## C28H24N2O4Te4 in P-1, triclinic
HSE06+D3 results
calculated direct band gap: 1.557 eV

## Sn3GeO8 in Immm, orthorhombic, -2.4% biaxial strain in the (001) plane, other dimensions held
DFT (LDA) results
calculated direct band gap: 1.420 eV

## RbIF in I4/mmm, tetragonal
M06-2X results
calculated direct band gap: 5.305 eV

## Ta2Sr3O8 in R-3m, rhombohedral, +2% uniaxial strain along [1-100]
revTPSS results
remark: doubtful: the cells may differ in a second way, such as a distortion that only some of them made, so their differences needn't come from the stated change
calculated direct band gap: 4.352 eV

## Pb2HfCaO6 in F-43m, cubic
revM11 results
calculated direct band gap: 9.912 eV
50th-percentile optical transition energy: 14.36 eV

## C2H18CdN2O12S2 in P-1, +1.6% biaxial strain in the (001) plane, other dimensions held
DD-RSH-CAM results
calculated direct band gap: 9.887 eV

## Al2Ga2PAs3 in P3m1, trigonal, +1% uniaxial strain along [0001]
SCAN results
calculated direct band gap: 1.436 eV

## ULi2O4 in Cmmm, orthorhombic
r2SCAN50 results
calculated direct band gap: 7.715 eV